Computed values

r²SCAN ΔSCF gives a Zn atom (with a share of the trapped electrons; neighbours O at 2.04, 2.11, 2.29 and 2.44 Å; nearest metal Ga at 2.44 Å; 5.19 Å from the defect) at an O vacancy holding one H (charge -1; as H on metal; the missing O was bonded to 2 Ga and 1 Zn; nearest metals Ga at 1.8 Å, Zn at 1.9 Å, Ga at 2.7 Å, Ga at 3.1 Å and Ga at 3.4 Å) in amorphous In-Ga-Zn oxide (In:Ga:Zn = 1:1:4) (remark: not checked against measurements; a learned potential made the glass; it may ionize in a larger cell; metals trap two of the electrons, and in HSE06 such forms are almost never as stable as charge +1; without the cell's charged background, about 0.2 eV higher per unit of positive charge) a Zn 2p chemical shift in binding energy, referenced to the average of all Zn sites in the defect-free film of -0.28 eV. r²SCAN-D4/SMD//B3LYP-D4 predicts that the aqueous cleavage of the Si-N bond of Si(NH2)3-NH2 (a cluster model of silicon nitride) by H2O2 (keeping its O-O bond) (3 further explicit waters, etchant at 1 mol/L, associative path) (remark: this method missed its lab check; ωB97M-V's Si-N barriers are far below those from measured etch rates) has an overall free-energy barrier ΔG‡ (25 °C, largest climb from the reactants or any earlier minimum) of 42.1 kJ mol⁻¹ and a log10 of the per-bond transition state theory rate in s⁻¹ at 25 °C in 1 M etchant of 5.4. rev-vdW-DF2//r²SCAN+rVV10 predicts that the reaction O-H* + Ru(dmpd)2 → O-Ru(dmpd)* + Hdmpd (Ru(dmpd)2 = bis(2,4-dimethylpentadienyl)ruthenium) on β-Si3N4(0001) with 6.0 OH/nm² and 6.0 NH/nm² (1.50 nm² cell) (remark: not checked against measurements; the slab has a lower form) has a final-state energy with products adsorbed, relative to reactants at infinite separation of -0.21 eV, a ΔE, separated reactants → separated products of 1.01 eV, an energy of the separated products relative to the separated reactants, with surface annealing of 0.87 eV and a product desorption energy of 1.22 eV. r²SCAN+rVV10//rev-vdW-DF2 gives the surface step CH3CH2OH* + Cl* → CH3CH2O* + HCl* on the (111) face of copper (remark: not checked against measurements) a reaction energy for separately adsorbed reactants and products of 1.15 eV.